Calculated properties

| crystal | case | theory | remark | quadrupole coupling C_Q of ⁶⁷Zn [MHz] | field-gradient asymmetry η |
|---|---|---|---|---|---|
| amorphous InGaZnO4 | Zn atom (bonded to 5 O; 3.92 Å from the defect) at an O vacancy holding one H (charge -1; as H on metal; the missing O was bonded to 1 In and 3 Zn; nearest metals In at 1.4 Å, Zn at 2.2 Å, Zn at 2.4 Å, Zn at 3.0 Å and In at 3.2 Å) | r2SCAN meta-GGA | such values missed their lab check; a learned potential made the glass; metals trap two of the electrons, and in HSE06 such forms are almost never as stable as charge +1; includes a lasting rearrangement of the glass | 25.9 | 0.62 |